crystal & space group & method & E$_{form}$ [eV atom⁻¹] \\
\hline
AuB$_3$P$_3$ & Pm & PET-MAD-S 1.6 (machine-learned potential) & 0.12 \\
SnSi$_2$GeO$_8$ & P$\bar{1}$ & PBEsol & -2.23 \\